trigonal NiAs₂O₆ (P3̄1m) / HSE06 / theoretical band gap 4.62 eV
monoclinic scandium niobate (P2/c) / r2SCAN / calculated density 4.24 g cm⁻³ / energy relative to the most stable decomposition products 17 meV atom⁻¹ / cohesive energy 6.96 eV/atom
SnGe2S5 (P41212) / r2SCAN+rVV10 / atomic volume 24.7 A^3/atom
monoclinic trivanadium heptoxide (P2₁/c) / r2SCAN+U / bulk modulus 62 GPa
Ta7WSi16 (P3121), (0001) surface / RPBE / N adsorption energy (RPBE) -1.20 eV
trigonal Sr₂Pd₆Si (P3̄m1) / r2SCAN / E_f -0.63 eV/atom
hexagonal NaW₃C₂N₂ (P6₃/mmc) / r2SCAN / magnetic moment per atom 0.00 Bohr magnetons per atom
orthorhombic YAlN₂ (Fdd2) / r2SCAN / calculated density 4.71 g cm⁻³ / cohesive energy 5.86 eV/atom